First-principles data

a single Rh adatom on Ru(0001); r²SCAN+rVV10; nearest Ru neighbor distance in the transition-state geometry of the most favorable hop: 2.41 Å; zTS − z_top(clean) for the lowest-barrier hop: 1.95 Å; Bader charge at the transition state of the lowest-barrier hop: -0.13 e; adatom local spin magnetic moment, magnitude, by Hirshfeld analysis at the saddle of the minimum-barrier hop: 0.93 μB